DFT results

When MgS6V2 (C2/m, #12) (+3% (001) biaxial strain) is calculated with PET-OMAD-S (machine-learned potential), the atomic volume is 23.2 A^3/atom.
We ran r2SCAN meta-GGA on BaBr6CdSr (Imm2, #44) and found that its atomic volume is 33.6 A^3/atom.
We ran PET-MAD-S 1.6 (machine-learned potential) on AlHf2Si2 (Immm, #71) (+0.8% (010) biaxial strain) and found that its atomic volume is 16.7 A^3/atom.
When HfSc2Zn (P4/mmm, #123) is calculated with PET-MAD-S 1.6 (machine-learned potential), the atomic volume is 21.0 A^3/atom.
When Mo2Nb (Fd-3m, #227) is calculated with mBEEF, the atomic volume is 16.8 A^3/atom.
We ran DFT-LDA on Ni5Pt (P-6m2, #187) (+1.5% (0001) biaxial strain) and found that its atomic volume is 11.4 A^3/atom.
When B2CaS6Si (P1, #1) is calculated with vdW-DF3-opt1, the atomic volume is 17.7 A^3/atom.
We ran r2SCAN meta-GGA on ordered Sr0.5Ca0.5O (P4/mmm, #123) and found that its atomic volume is 15.7 A^3/atom.
When ordered Ba0.5Sr0.5NbO3 (Fm-3m, #225) is calculated with rSCAN, the atomic volume is 13.7 A^3/atom.
When SnPb3S3Se (Cm) is calculated with DFT (PBEsol), the atomic volume is 25.8 A^3/atom.
We ran DFT (PBEsol) on ordered Cs0.8K0.2H (R-3m, #166) and found that its atomic volume is 28.7 A^3/atom.
We ran DFT-LDA on GeNbNi (F-43m, #216) and found that its atomic volume is 14.9 A^3/atom.